Calculated properties

| compound | symmetry | theory | mean Fe–neighbor distance (12 nearest neighbors) [Å] |
|---|---|---|---|
| orthorhombic MnFe3Ni2Ge2 | Fmmm | r2SCAN meta-GGA | 2.575 |
| monoclinic Fe3Ni5 | P2/m | r2SCAN meta-GGA | 2.503 |